DFT results

gas-phase reaction YCl2(OH) → YCl2 + OH by r2SCAN-D4//PBE0-D3(BJ) (remark: not checked against measurements) -> bond dissociation energy at 298 K (as an enthalpy) 529.5 kJ/mol
gas-phase reaction V(nPr)Cl3 → VCl3 + nPr by r2SCAN-D4//PBE0-D3(BJ) -> bond dissociation energy at 298 K (as an enthalpy) 181.6 kJ/mol
gas-phase reaction ZnH(NMe2) → ZnH + NMe2 by r2SCAN-D4//PBE0-D3(BJ) (remark: not checked against measurements) -> bond dissociation energy at 298 K (as an enthalpy) 270.5 kJ/mol
gas-phase reaction BMe2(SiMe3) → BMe2 + SiMe3 by ωB97M(2)//PBE0-D3(BJ) (remark: not checked against measurements) -> bond dissociation energy at 298 K (as an enthalpy) 355.9 kJ/mol
the gas-phase reaction PtCpMe3 → PtCpMe2 + Me by CCSD(T)//PBE0-D3(BJ) (remark: not checked against measurements) -> bond dissociation energy at 298 K (as an enthalpy) 225.7 kJ/mol
gas-phase reaction TeH(SH) → TeH + SH by PBE0-D3(BJ) (remark: not checked against measurements; spin-orbit coupling is treated only roughly) -> bond dissociation energy at 298 K (as an enthalpy) 216.2 kJ/mol, entropy change of the reaction at 298 K and 1 bar 122 J/(mol K)
the gas-phase reaction RuCl2 → RuCl + Cl by r2SCAN-D4//PBE0-D3(BJ) (remark: not checked against measurements; spin-orbit coupling is treated only roughly) -> bond dissociation energy at 298 K (as an enthalpy) 423.4 kJ/mol
gas-phase reaction W(NH2)6 → W(NH2)5 + NH2 by CCSD(T)//PBE0-D3(BJ) (remark: not checked against measurements) -> bond dissociation energy at 298 K (as an enthalpy) 221.8 kJ/mol